First-principles data

Cr₆YGe₆ (No. 191) | GGA-PBE | theoretical density 7.40 g/cc | E_compound − E_competing phases 25 meV/atom | E_coh 4.14 eV atom⁻¹ | density of states at the Fermi energy 0.81 per eV per atom
Hg₆B₈O₁₅ (No. 15) | r²SCAN+rVV10 | average volume per atom 14 A^3/atom
stannite CdAg₂GeSe₄ | r²SCAN+rVV10 | theoretical density 5.72 g/cc | E_compound − E_competing phases 21 meV/atom | E_coh 3.15 eV atom⁻¹
GaFeGe (No. 129), double counting: fixed, kelvin: 600 | PBEsol+DMFT at 600 K with a fixed double counting, paramagnetic | PM-state E_gap (DMFT) 0.0 eV | m*/m_DFT from DMFT 1.5 | Sommerfeld constant per formula unit calculated within DMFT 6.0 mJ/(mol K²) | largest long-lived local moment along one axis in paramagnetic DMFT 0.4 μ_B | maximum DMFT instantaneous local moment √⟨m_z²⟩ 1.77 μ_B
TaBaO₂F₃ (No. 129) | r²SCAN | Debye sound velocity 2.89 km s⁻¹ | maximum sound velocity over all directions 6.42 km s⁻¹ | speed of the slowest acoustic mode in its slowest direction 2.26 km s⁻¹ | polycrystalline acoustic impedance 31.0 MRayl | Cahill–Watson–Pohl κL,min at room temperature 0.88 W/(m·K)
GaSe₄Cl₃ (No. 1) | r²SCAN+D4 | theoretical density 3.31 g/cc
WFeCl₆ (No. 9) | r²SCAN+U+rVV10 | theoretical density 3.97 g/cc | E_compound − E_competing phases 18 meV/atom
CoAgLiF₆ (No. 102) | r²SCANh | formation energy -2.2 eV atom⁻¹